DFT results

oxygen interstitial impurity at the Σ75 asymmetric boundary in bcc molybdenum ((3 -4 0)/(2 -11 10), 52.2° misorientation), number 88 of 142 candidate sites, most stable first, ranked by a machine-learned force field, solute areal density 0.67 nm⁻²; PBEsol + Landauer transport (remark: the same calculation in r2SCAN missed its lab check on pure metals' clean boundaries); specific resistance added to the clean boundary's 0.038 fΩ m²; specific resistance 0.944 fΩ m²; mean electron reflection probability (incident from the (3 -4 0) grain) 53.8 %; mean electron reflection probability (incident from the (2 -11 10) grain) 53.1 %; Landauer conductance per area 0.5662 ×10¹⁵ S/m²
Mn-doped Σ13 (510)[001] symmetric tilt GB in fcc Cu, substitutional at Cu site, 3.07 solute atoms/nm²; LDA + Landauer transport (remark: the same calculation in r2SCAN missed its lab check on pure metals' clean boundaries; what a magnetic solute adds depends strongly on the functional; may not be converged); specific resistance added to the clean boundary's 0.065 fΩ m²; specific resistance 0.174 fΩ m²; mean electron reflection probability 16.4 %; Landauer conductance per area 0.9471 ×10¹⁵ S/m²
Cu at the [0001]-tilt Σ7 (21-30) symmetric grain boundary in hcp Ru, substitutional at Ru site, 1.64 solute atoms/nm²; PBEsol + Landauer transport (remark: the same calculation in r2SCAN missed its lab check on pure metals' clean boundaries; may not be converged); specific resistance added to the clean boundary's 0.036 fΩ m²; specific resistance 0.615 fΩ m²; mean electron reflection probability 47.3 %; Landauer conductance per area 0.7687 ×10¹⁵ S/m²
B at the Σ3 (112)[1-10] symmetric tilt grain boundary in fcc Rh, interstitial, 1.41 solute atoms per nm²; PBEsol + Landauer transport (remark: the same calculation in r2SCAN missed its lab check on pure metals' clean boundaries; may not be converged); specific resistance added to the clean boundary's -0.009 fΩ m²; specific resistance 0.376 fΩ m²; mean electron reflection probability 46.3 %; Landauer conductance per area 1.232 ×10¹⁵ S/m²
Cl substituting for Ru at the Σ7 (321)[-111] symmetric tilt grain boundary in CsCl-type RuAl, 1.0 solute atoms per nm²; PBEsol + Landauer transport (remark: the same calculation in r2SCAN missed its lab check on pure metals' clean boundaries; may not be converged); specific resistance added to the clean boundary's 0.14 fΩ m²; specific resistance 1.21 fΩ m²; mean electron reflection probability 62.3 %; Landauer conductance per area 0.5153 ×10¹⁵ S/m²
interstitial N at the Σ5 (210)[001] symmetric tilt grain boundary in CsCl-type NiAl, 5.45 solute atoms per nm²; PBEsol + Landauer transport (remark: the same calculation in r2SCAN missed its lab check on pure metals' clean boundaries; the solute changed the boundary's structure; may not be converged); specific resistance added to the clean boundary's 0.921 fΩ m²; specific resistance 1.70 fΩ m²; mean electron reflection probability 63.5 %; Landauer conductance per area 0.3729 ×10¹⁵ S/m²